## HfZr$_{4}$CN$_{4}$ in C2/m, no. 12, neutral vacancy on the Zr sublattice (VZr) (next to 6 N), relative to the pure elements, supercell of 30 atoms
PET-OMAD-S (machine-learned potential) results
formation enthalpy: 3.63 eV